Computed values

Task: estimate the a collision-limit estimate on r2SCAN-D4//PBE0-D3(BJ) result for the gas-phase reaction TiCl3(StBu) → TiCl3 + StBu (remark: not checked against measurements).
Answer: log10 of the upper limit to the high-pressure-limit rate constant (s⁻¹) at 200 °C -12.6, log10 of the upper limit to the high-pressure-limit rate constant (s⁻¹) at 300 °C -7.1 and log10 of the upper limit to the high-pressure-limit rate constant (s⁻¹) at 400 °C -3.2

Q: What does a collision-limit estimate on ωB97M-V//PBE0-D3(BJ) give for the gas-phase reaction Cu(MeCp) → Cu + MeCp (remark: not checked against measurements)?
A: The log10 of the upper limit to the high-pressure-limit rate constant (s⁻¹) at 200 °C is -7.2, the log10 of the upper limit to the high-pressure-limit rate constant (s⁻¹) at 300 °C is -3.1 and the log10 of the upper limit to the high-pressure-limit rate constant (s⁻¹) at 400 °C is -0.1.

Task: estimate the a collision-limit estimate on ωB97M(2)//PBE0-D3(BJ) result for the gas-phase reaction Ga(guan) → Ga + guan (guan: N,N'-diisopropyl-2-dimethylamidoguanidinato) (remark: not checked against measurements).
Answer: log10 of the upper limit to the high-pressure-limit rate constant (s⁻¹) at 200 °C -23.5, log10 of the upper limit to the high-pressure-limit rate constant (s⁻¹) at 300 °C -16.4 and log10 of the upper limit to the high-pressure-limit rate constant (s⁻¹) at 400 °C -11.4

Task: estimate the a collision-limit estimate on CCSD(T)//PBE0-D3(BJ) result for the gas-phase reaction Cu(acac)(PMe3) → Cu(acac) + PMe3 (acac: acetylacetonato) (remark: not checked against measurements).
Answer: log10 of the upper limit to the high-pressure-limit rate constant (s⁻¹) at 200 °C -1.6, log10 of the upper limit to the high-pressure-limit rate constant (s⁻¹) at 300 °C 1.8 and log10 of the upper limit to the high-pressure-limit rate constant (s⁻¹) at 400 °C 4.1

Task: estimate the a collision-limit estimate on ωB97M-V//PBE0-D3(BJ) result for the gas-phase reaction Ga(SiH3)3 → Ga(SiH3)2 + SiH3 (remark: not checked against measurements).
Answer: log10 of the upper limit to the high-pressure-limit rate constant (s⁻¹) at 200 °C -12.7, log10 of the upper limit to the high-pressure-limit rate constant (s⁻¹) at 300 °C -7.4 and log10 of the upper limit to the high-pressure-limit rate constant (s⁻¹) at 400 °C -3.7

Task: estimate the a collision-limit estimate on CCSD(T)//PBE0-D3(BJ) result for the gas-phase reaction Ti(NH2)(OMe)3 → Ti(NH2)(OMe)2 + OMe (remark: not checked against measurements).
Answer: log10 of the upper limit to the high-pressure-limit rate constant (s⁻¹) at 200 °C -25.5, log10 of the upper limit to the high-pressure-limit rate constant (s⁻¹) at 300 °C -17.7 and log10 of the upper limit to the high-pressure-limit rate constant (s⁻¹) at 400 °C -12.3

Q: What does a collision-limit estimate on ωB97M(2)//PBE0-D3(BJ) give for the gas-phase reaction NbCl5(NCMe) → NbCl5 + MeCN (NCMe: acetonitrile) (remark: not checked against measurements)?
A: The log10 of the upper limit to the high-pressure-limit rate constant (s⁻¹) at 200 °C is 8.7, the log10 of the upper limit to the high-pressure-limit rate constant (s⁻¹) at 300 °C is 10.1 and the log10 of the upper limit to the high-pressure-limit rate constant (s⁻¹) at 400 °C is 11.1.

Q: What does a collision-limit estimate on CCSD(T)//PBE0-D3(BJ) give for the gas-phase reaction InBr3(PMe3) → InBr3 + PMe3 (remark: not checked against measurements)?
A: The log10 of the upper limit to the high-pressure-limit rate constant (s⁻¹) at 200 °C is 3.1, the log10 of the upper limit to the high-pressure-limit rate constant (s⁻¹) at 300 °C is 5.7 and the log10 of the upper limit to the high-pressure-limit rate constant (s⁻¹) at 400 °C is 7.6.

Q: What does a collision-limit estimate on PBE0-D3(BJ) give for the gas-phase reaction [Cu(OEt)]2 → 2 Cu(OEt) (remark: not checked against measurements)?
A: The log10 of the upper limit to the high-pressure-limit rate constant (s⁻¹) at 200 °C is -4.5, the log10 of the upper limit to the high-pressure-limit rate constant (s⁻¹) at 300 °C is -0.4 and the log10 of the upper limit to the high-pressure-limit rate constant (s⁻¹) at 400 °C is 2.6.

Q: What does a collision-limit estimate on PBE0-D3(BJ) give for the gas-phase reaction Cu(hfac)2(thf) → Cu(hfac)2 + THF (hfac: hexafluoroacetylacetonato, thf: tetrahydrofuran) (remark: not checked against measurements)?
A: The log10 of the upper limit to the high-pressure-limit rate constant (s⁻¹) at 200 °C is 12.5.

Task: estimate the a collision-limit estimate on CCSD(T)//PBE0-D3(BJ) result for the gas-phase reaction GeCl3(hmds) → GeCl3 + hmds (hmds: bis(trimethylsilyl)amido) (remark: not checked against measurements).
Answer: log10 of the upper limit to the high-pressure-limit rate constant (s⁻¹) at 200 °C -20.9, log10 of the upper limit to the high-pressure-limit rate constant (s⁻¹) at 300 °C -13.6 and log10 of the upper limit to the high-pressure-limit rate constant (s⁻¹) at 400 °C -8.4

Q: What does a collision-limit estimate on CCSD(T)//PBE0-D3(BJ) give for the gas-phase reaction BH2(OMe) → BH(OMe) + H (remark: not checked against measurements)?
A: The log10 of the upper limit to the high-pressure-limit rate constant (s⁻¹) at 200 °C is -31.2, the log10 of the upper limit to the high-pressure-limit rate constant (s⁻¹) at 300 °C is -22.8 and the log10 of the upper limit to the high-pressure-limit rate constant (s⁻¹) at 400 °C is -16.9.